{"compound": "(10-10) SrPtAs surface", "space_group": "P63/mmc, hexagonal", "system": "terminated by a half layer of Sr over PtAs", "method": "DFT (r2SCAN)", "tensile surface stress averaged over directions [N/m]": -0.9}
{"compound": "(1110) MgHg4Te5 surface", "space_group": "I-4m2, tetragonal", "system": "terminated by MgHg4Te5 over MgHg4Te5", "method": "r2SCAN+rVV10", "tensile surface stress averaged over directions [N/m]": 0.3}
{"compound": "(01-1) Na2Ni(SeO4)2·2H2O surface", "space_group": "P-1, triclinic", "system": "terminated by Na over H", "method": "r2SCAN+U", "tensile surface stress averaged over directions [N/m]": -0.3}
{"compound": "(201) Tm2Cu2In surface", "space_group": "P4/mbm, tetragonal", "system": "terminated by Cu over Tm", "method": "DFT (r2SCAN)", "tensile surface stress averaged over directions [N/m]": 0.8}
{"compound": "(001) TiV2N surface", "space_group": "P4/nmm, tetragonal", "system": "terminated by TiN over V", "method": "DFT (r2SCAN)", "tensile surface stress averaged over directions [N/m]": 5.3}
{"compound": "(0001) NbC surface", "space_group": "P63/mmc, hexagonal", "system": "terminated by a half layer of Nb over C, Nb, C, Nb and C", "method": "DFT (r2SCAN)", "tensile surface stress averaged over directions [N/m]": 0.1}
{"compound": "(001) ScZr5N4 surface", "space_group": "C2/m, monoclinic", "system": "terminated by a half layer of Zr over Zr and N", "method": "DFT (r2SCAN)", "tensile surface stress averaged over directions [N/m]": 1.0}
{"compound": "ZrTiBi", "space_group": "I4/mmm", "system": "(001) surface, ending in Zr over Bi", "method": "DFT (r2SCAN)", "tensile surface stress averaged over directions [N/m]": -2.8}
{"compound": "Sr3CuRhO6", "space_group": "C2/c", "system": "(010) surface, ending in Sr2O2 over Sr", "method": "DFT (r2SCAN)", "tensile surface stress averaged over directions [N/m]": 1.9}
{"compound": "(011) NiIr2 surface", "space_group": "Immm, orthorhombic", "system": "terminated by a half layer of Ni over Ir", "method": "DFT (r2SCAN)", "tensile surface stress averaged over directions [N/m]": 1.8}
{"compound": "(10-10) Ta3AlC2 MAX phase surface", "system": "terminated by C (out of TaC) over Ta (out of TaC) and TaAl", "method": "DFT (r2SCAN)", "tensile surface stress averaged over directions [N/m]": 1.2}
{"compound": "Heusler Rh2MnGe", "space_group": "Fm-3m", "system": "(111) surface, ending in half a plane of Mn over Rh", "method": "DFT (r2SCAN)", "tensile surface stress averaged over directions [N/m]": 2.7}
{"compound": "(10-10) SrPdAs surface", "space_group": "P63/mmc, hexagonal", "system": "terminated by As (out of PdAs) over Pd (out of PdAs) and 2 Sr", "method": "DFT (r2SCAN)", "tensile surface stress averaged over directions [N/m]": 0.1}
{"compound": "(021) Ca2LaRh surface", "space_group": "Cmcm, orthorhombic", "system": "terminated by Ca over Ca and Rh", "method": "DFT (r2SCAN)", "tensile surface stress averaged over directions [N/m]": 0.2}
{"compound": "(001) Rb2Ag(SCN)3 surface", "space_group": "P21/c, monoclinic", "system": "terminated by S over Ag", "method": "DFT (r2SCAN)", "tensile surface stress averaged over directions [N/m]": 0.0}
{"compound": "(101) CaRhBN surface", "space_group": "P4/nmm, tetragonal", "system": "terminated by Ca over Rh", "method": "DFT (r2SCAN)", "tensile surface stress averaged over directions [N/m]": 1.9}
{"compound": "(110) LaPt surface", "space_group": "Cmcm, orthorhombic", "system": "terminated by Pt over La", "method": "DFT (r2SCAN)", "tensile surface stress averaged over directions [N/m]": 0.8}
{"compound": "(20-1) Sr2Ca3Ag2 surface", "space_group": "C2/m, monoclinic", "system": "terminated by Sr over Ca", "method": "DFT (r2SCAN)", "tensile surface stress averaged over directions [N/m]": 0.3}
{"compound": "(110) BaPtGe surface", "space_group": "P213, cubic", "system": "terminated by Ba over BaPtGe", "method": "DFT (r2SCAN)", "tensile surface stress averaged over directions [N/m]": 0.3}
{"compound": "Co2Si", "space_group": "Pnma", "system": "(100) surface, ending in Co over Co and Si", "method": "DFT (r2SCAN)", "tensile surface stress averaged over directions [N/m]": -0.6}
{"compound": "(0001) ZnPtAsO6 surface", "space_group": "P-31c, trigonal", "system": "terminated by a half layer of Zn over 3 O", "method": "DFT (r2SCAN)", "tensile surface stress averaged over directions [N/m]": -2.3}
{"compound": "(110) NiCo5S8 surface", "space_group": "F-43m, cubic", "system": "terminated by a half layer of S over a half layer of Co, a half layer of S and NiCo3S4", "method": "DFT (r2SCAN)", "tensile surface stress averaged over directions [N/m]": 0.8}
{"compound": "(011) La2NCl3 surface", "space_group": "Ibam, orthorhombic", "system": "terminated by La over Cl", "method": "DFT (r2SCAN)", "tensile surface stress averaged over directions [N/m]": -0.1}
{"compound": "(110) Al8Ge surface", "space_group": "I4/mmm, tetragonal", "system": "terminated by a half layer of Al2Ge over 3 Al", "method": "DFT (r2SCAN)", "tensile surface stress averaged over directions [N/m]": 1.6}